DFT results

| compound | symmetry | case | theory | remark | result |
|---|---|---|---|---|---|
| Pd-Ag-Zn compound PdAgZn₂ | Fm3̄m, no. 225 | (110) slab, 4.3 Å film | DFT-HSE06 | doubtful: it includes the strain energy of another functional's geometry | surface energy 0.93 J/m2 |
| NbSn2 | I4/mcm | (100) surface, 10.3 Å film | SCAN+rVV10 | doubtful: it includes the strain energy of another functional's geometry | surface energy 1.84 J/m2 |
| Sc-Zr-Ru-Co compound ScZrRuCo | F4̄3m, no. 216 | (110) slab, 11.2 Å film | DFT (LDA) | - | density of states within about 0.2 eV of the Fermi level 0.785 states/eV per atom |
| zirconium molybdenum germanide Zr₂MoGe₂ | P4/mbm, no. 127 | (100) slab, 10.2 Å film | DFT (LDA) | - | calculated band gap 0.00 eV |
| Ge3 Nb8 Si3 Ti2 | P1, no. 1 | neutral antisite Ti on the Si sublattice (site 1 of 2), 32-atom cell | OFR2 | - | density of states within about 0.4 eV of the Fermi level 0.686 states/eV per atom |
| strontium tin sulfide SrSnS₂ | Cm, no. 8 | - | DFT-r2SCAN | - | lattice constant a 6.009 Å; lattice constant b 5.952 Å; lattice constant c 6.012 Å; β of the conventional cell 92.31 ° |
| nickel germanide Ni₃Ge | I4/mmm, no. 139 | - | HISS | - | density of states within about 0.2 eV of the Fermi level 0.317 states/eV per atom; mean Fermi velocity 7.594 10⁵ m/s |
| B1 C3 Fe1 Mn3 | Pm, no. 6 | - | MACE-MPA-0 (machine-learned potential) | - | volume 8.0 Å³/atom |
| Nb-Ru compound Nb₄Ru | C2/m, no. 12 | (110) slab, 12.7 Å film | r2SCAN+SOC | - | density of states within about 0.2 eV of the Fermi level 0.975 states/eV per atom |
| Ca-Mg-Au-Al compound CaMgAuAl | C2/m, no. 12 | - | DFT-HSE06 | doubtful: it includes the strain energy of another functional's geometry | formation energy -0.53 eV/atom |
| yttrium scandium gallium nitride Y₂ScGaN₄ | C2/m, no. 12 | neutral antisite Ga on the Y sublattice, 32-atom cell | DD-r2SCANH | - | calculated widest gap near the Fermi level 2.149 eV; calculated gap between filled and empty levels 2.149 eV |
| calcium lanthanum selenide CaLaSe₂ | I4₁/amd, no. 141 | - | PET-OMAD-S (machine-learned potential) | - | bulk modulus 57 GPa |
| YScB4 | P6/mmm | - | DFT (LDA) | - | density of states within about 0.4 eV of the Fermi level 0.326 states/eV per atom |
| iridium cobalt germanide IrCoGe₂ | Fm3̄m, no. 225 | - | DFT (LDA) | doubtful: it includes the strain energy of another functional's geometry | formation energy -0.04 eV/atom |
| Ca-Y-Ag compound CaY₃Ag₄ | P4/mmm, no. 123 | neutral antisite Ag on the Y sublattice (site 2 of 3), 32-atom cell, from the pure elements | DFT (LDA) | doubtful: it includes the strain energy of another functional's geometry | formation energy 1.37 eV |
| scandium gallium oxide Sc₃GaO | P6₃/mmc, no. 194 | Sn-for-Ga substitution, 1 in 6 | HISS | - | density of states within about 0.4 eV of the Fermi level 0.613 states/eV per atom |
| Ta-Pd compound Ta₂Pd | Fmmm, no. 69 | - | DFT-r2SCAN | - | lattice constant a 3.642 Å; lattice constant b 4.290 Å; lattice constant c 12.86 Å |
| Ti-Co-Sn compound Ti₄CoSn | P4/mcc, no. 124 | Al-for-Sn substitution, 1 in 4 | DFT-r2SCAN | - | lattice constant a 6.197 Å; lattice constant c 5.240 Å; mean distance from the doped site to its 10 nearest neighbours 2.765 Å; change in volume per atom -1.705 % |
| Ca-Au-In compound CaAu₂In₂ | I4/mmm, no. 139 | - | DFT-r2SCAN | - | density of states within about 0.2 eV of the Fermi level 0.457 states/eV per atom |
| copper oxide CuO | I4/m, no. 87 | neutral H at an interstitial site, 32-atom cell | r2SCAN+D3(BJ) | - | density of states within about 0.4 eV of the Fermi level 0.515 states/eV per atom |
| Ba3 In1 O9 Sb2 | P3̄m1, no. 164 | Cs-for-Ba substitution (site 1 of 2), 11.1% Cs | DFT-PBEsol | - | density of states within about 0.4 eV of the Fermi level 0.043 states/eV per atom |
| Al1 As5 B1 Ga3 | Imm2, no. 44 | Sn-for-Al substitution, 1 in 5 | DFT-r2SCAN | - | substitution energy 1.90 eV |
| rubidium lanthanum thallium iodide RbLaTl₂I₆ | R3, no. 146 | Pb-for-Tl substitution (site 1 of 2), 1 in 6 | PBEsol+D3(BJ) | doubtful: it includes the strain energy of another functional's geometry | substitution energy 1.53 eV |
| Cu2 S1 Se1 Te1 Zr1 | P1̄, no. 2 | neutral antisite Se on the Cu sublattice (next to 1 Cu, 2 S, 2 Se and 2 Zr), 24-atom cell | rVV10 | doubtful: the moment doesn't fit the electron count, so bands are partly filled on this k-mesh | net spin moment of the cell 0.622 μB; largest spin moment on one atom 0.160 μB |